DFT results

PBEsol ΔSCF on r²SCAN geometries run on IGZO (InGaZnO4) (#10), vacancy on the Zn sublattice (V_Zn), Ga and Zn ordered in rows, charge -2, atom: Ga with 5 O at 1.87 to 2.02 Å, 3.1 Å from the defect (remark: such values missed their lab check, which had only other elements) finished: core-level Ga 2p binding-energy shift (relative to the perfect crystal) = -0.89 eV